First-principles data

| Formula | Symmetry | System | Theory | Remark | Result | observed |
|---|---|---|---|---|---|---|
| PdPtGeSi | Pm | superlattice, 1/1 stacking | revPBE | doubtful: it includes the strain energy of another functional's geometry | formation energy per atom -0.5 eV/atom | - |
| SnMgSiGeN4 | Pm | superlattice, 2/2 stacking | DFT (PBEsol) | - | average volume per atom 13 Å3/atom | - |
| Ga2PAs | Cm | - | GW (G₀W₀@PBE) | - | computed bandgap energy 1.7 eV | GaP0.5As0.5 (alloy, F-43m): band gap 2.05 eV |
| intermetallic AgIn | C2/m | - | DFT (PBEsol) | - | a 5.078 Å; lattice parameter b 3.493 Å; lattice constant c 4.850 Å; ρ_calc 9.157 g cm⁻³; mean NN distance 2.845 Å; β angle of the conventional unit cell 110.1 deg | - |
| gallium zinc antimonide (GaZnSb) | F-43m | - | MACE-MPA-0 (machine-learned potential) | - | elastic stiffness constant C11 33.43 GPa; elastic stiffness constant C12 39.47 GPa; elastic stiffness constant C44 -22.23 GPa; max. Γ phonon freq. (computed cell) 116.8 cm^-1 | - |
| WTe2 | - | sheet | DFT (PBEsol) | - | computed direct gap Eg,dir 1.113 eV | - |
| GaTe (gallium telluride) | - | 2D sheet, bilayer, parallel stacking, Te above a hollow site | PBE+D3(BJ) | - | a 4.076 Å; mean NN distance 2.564 Å; vertical height h between the lowest and highest atoms 13.32 Å; vertical separation of the two layer centers 8.307 Å | - |
| yttrium tantalum niobium oxide (Y2TaNbO8) | P2 | superlattice, 1/1 stacking | DFT (PBEsol) | - | average volume per atom 12 Å3/atom | - |
| In4P2SbAs | P-4m2 | superlattice, 1/1 stacking | PBEsol+D3 | - | computed bandgap energy 0.0 eV | - |
| intermetallic W3Re | P2/m | - | PW91 | - | density of states within about 0.4 eV of the Fermi energy 0.704 states/eV per atom | - |
| Nb2CN | Pmm2 | - | MACE-MPA-0 (machine-learned potential) | - | formation energy per atom -0.6 eV/atom | - |
| tungsten molybdenum sulfide (WMoS4) | P-6m2 | - | PBE+D3(BJ) | - | orientationally averaged electronic relative permittivity εr,∞ 12.18; static refractive index n(0) averaged over directions 3.489 | - |
| TiAl (titanium aluminide) | P4/mmm | superlattice, 3/3 stacking | DFT (PBEsol) | - | average volume per atom 16 Å3/atom | - |
| Sn2SSe | P4/mmm | - | DFT (PBE) | - | formation energy per atom -0.4 eV/atom | - |
| Mg2TeSe | P4/mmm | 3 + 3 superlattice | HSE06@PBE | - | computed bandgap energy 1.4 eV | - |
| Mg6O4SeS | P-3m1 | superlattice, 1/1 stacking | DFT (PBEsol) | - | density of states within about 0.4 eV of the Fermi energy 0.044 states/eV per atom | - |
| sodium bismuth phosphide (Na6BiP) | P-6m2 | superlattice, 3/3 stacking | revPBE+D3 | doubtful: it includes the strain energy of another functional's geometry | formation energy per atom -0.3 eV/atom | - |
| PdBrCl | P3m1 | superlattice, 3/3 stacking | vdW-DF-cx | doubtful | density of states within about 0.4 eV of the Fermi energy 1.372 states/eV per atom | - |
| Si3H | - | 2D sheet, bilayer, parallel stacking, H above a hollow site | GLLB-SC | - | computed bandgap energy 1.5 eV | - |
| GaS (gallium(II) sulfide) | - | 2D sheet | vdW-DF-cx | - | valence band maximum below the vacuum level 6.4 eV | - |
| potassium tin antimonide (KSnSb) | P63mc | - | DFT-LDA | - | bulk modulus B0 26 GPa | - |
| indium gallium selenide (InGaSe2) | - | 2D sheet | PBE+D3(BJ) | - | formation energy per atom -0.4 eV/atom | - |
| hafnium titanium carbide (HfTiC2) | P-6m2 | - | MACE-MPA-0 (machine-learned potential) | doubtful: it relaxed to a cell whose proportions differ from the given one's by over 8% | polycrystalline shear modulus in the Voigt-Reuss-Hill approximation 135.3 GPa; Hill-averaged Young's modulus 339.4 GPa; elastic stiffness constant C11 430.1 GPa; elastic stiffness constant C12 139.1 GPa; elastic stiffness constant C13 128.9 GPa; elastic stiffness constant C33 416.9 GPa | - |
| InGaSSe | - | 2D sheet, bilayer, 180° twist, Se above a hollow site | DFT-LDA | - | valence band maximum below the vacuum level 5.8 eV | - |